Simulation summary

| Formula | Space group | Theory | Remark | Result |
|---|---|---|---|---|
| hexagonal Ba$_3$SrNb$_2$O$_9$ | P6$_3$/m, No. 176 | DFT (r2SCAN) | - | stabilisation energy of the self-trapped hole relative to the delocalised hole 0.89 eV; hole polaron level above the VBM 2.38 eV |
| Li4GaF7 | P-1 | r²SCAN+rVV10 | - | stabilisation energy of the self-trapped hole relative to the delocalised hole 2.248 eV; hole polaron level above the VBM 4.84 eV |
| monoclinic BaCaGaF$_7$ | P2$_1$/c, No. 14 | DFT (r2SCAN) | - | stabilisation energy of the self-trapped hole relative to the delocalised hole 1.978 eV; hole polaron level above the VBM 4.68 eV |
| orthorhombic CdZn$_4$Te$_4$S | Imm2, No. 44 | r²SCAN+rVV10 | no self-trapped carrier was found | stabilisation energy of the self-trapped hole relative to the delocalised hole 0.00 eV |